Computed values

With DFT (PBEsol), we obtain for C in Fd-3m (-1% biaxial strain in the (001) plane) a CBM effective mass of 0.39 m_e. In experiments on unstrained C (diamond, Fd-3m), the electron mass is 0.386 m_e (single crystal, conductivity, time-resolved cyclotron resonance). With DFT (PBEsol), we obtain for AlBNP in P3m1 (-1% strain applied along the [11-20] axis) a CBM effective mass of 0.42 m_e. Calculations on SrFI in P4/nmm with DFT-LDA yield a CBM effective mass of 0.49 m_e. Calculations on K₂PdBr₄ in P4/mmm (+3% strain applied along the [001] axis) with WC yield a CBM effective mass of 0.77 m_e. Calculations on ScAlN₂ in P4/mmm (+1.2% strain applied along the [110] axis) with DFT (PBEsol) yield a CBM effective mass of 0.21 m_e. With DFT (PBEsol), we obtain for rocksalt CsF in Fm-3m (P = 2 GPa) a CBM effective mass of 0.57 m_e. With vdW-DF-cx, we obtain for B4 MgS a CBM effective mass of 0.26 m_e. Calculations on rock-salt CaS in Fm-3m (+2% uniaxial strain along [001], other dimensions held) with PBEsol+D3 (remark: doubtful) yield a CBM effective mass of 0.38 m_e. Calculations on NaAgBr₂ in P4/mmm with AM05 yield a CBM effective mass of 0.22 m_e. Calculations on LuAsO₄ in I4₁/amd (in the unit cell of LuVO₄) with DFT-LDA yield a CBM effective mass of 0.42 m_e. With DFT-LDA, we obtain for K₂MgZnF₆ in Fm-3m a CBM effective mass of 0.51 m_e. With r2SCAN meta-GGA, we obtain for GaAlSb₂ in P-4m2 (biaxial ε∥ = +2.4%, (001) plane) (remark: doubtful) a CBM effective mass of 0.12 m_e. With r2SCAN meta-GGA, we obtain for AlBN₂ in P-4m2 (+2% biaxial strain parallel to (110), zero out-of-plane strain) a CBM effective mass of 0.40 m_e. Calculations on BaSb₂O₆ in P-31m (in the unit cell of SrSb₂O₆) with DFT-LDA yield a CBM effective mass of 0.40 m_e. With SCAN, we obtain for Rb₂AgBiCl₆ in Fm-3m a CBM effective mass of 0.38 m_e. With WC, we obtain for B₂NP in Pmc2₁ a CBM effective mass of 0.38 m_e. With DFT (PBEsol), we obtain for antifluorite Li₂Te (-1.2% strain applied along the [111] axis) a CBM effective mass of 0.34 m_e. Calculations on Ga2AlP2N in Cm with rSCAN yield a CBM effective mass of 0.16 m_e. Calculations on InAlP₂ in P-4m2 (biaxial ε∥ = +1.6%, (100) plane) with DFT (PBEsol) (remark: doubtful) yield a CBM effective mass of 0.32 m_e. With DFT (PBEsol), we obtain for AlB₂N₃ in I-4m2 (biaxial ε∥ = -1%, (100) plane) (remark: doubtful) a CBM effective mass of 0.43 m_e. With DFT (PBEsol), we obtain for AlBPSb in P3m1 a CBM effective mass of 0.27 m_e. With DFT (PBEsol), we obtain for Ga₃AlP₄ in P-43m (in the unit cell of Ga₃AlAs₄) a CBM effective mass of 0.09 m_e. With DFT (PBEsol), we obtain for K₈Se₃S in Pm-3m a CBM effective mass of 0.32 m_e. With WC, we obtain for zincblende GaAs in F-43m (biaxial ε∥ = -3%, (111) plane) a CBM effective mass of 0.04 m_e. When unstrained GaAs (F-43m) is measured, the electron mass is 0.07 m_e (300 K). With mBJ, we obtain for zinc-blende ZnSe in F-43m a CBM effective mass of 0.19 m_e. In experiments on it, the electron mass is 0.17 m_e (zincblende, 300 K, density-of-states). With r²SCAN+rVV10, we obtain for cubic antiperovskite Ca₃NBi a CBM effective mass of 0.19 m_e. Calculations on RbAg3Cl4 in Pm-3m with DFT (PBEsol) yield a CBM effective mass of 0.28 m_e. With DFT-LDA, we obtain for calcite (CaCO₃) (+1.5% strain applied along the [0001] axis) (remark: doubtful) a CBM effective mass of 1.88 m_e. With WC, we obtain for wurtzite AlN in P6₃mc (+3% strain applied along the [1-100] axis) a CBM effective mass of 0.29 m_e. With DFT (PBEsol), we obtain for alpha-B in R-3m (-2.4% biaxial strain parallel to (10-10), zero out-of-plane strain) a CBM effective mass of 1.21 m_e. As measured, unstrained B (β-rhombohedral, R-3m) has an electron mass of 4.5 m_e. With r2SCAN meta-GGA, we obtain for CaPb₃Se₄ in Pm-3m a CBM effective mass of 0.14 m_e. Calculations on BAs in P-6m2 with rev-vdW-DF2 yield a CBM effective mass of 0.35 m_e.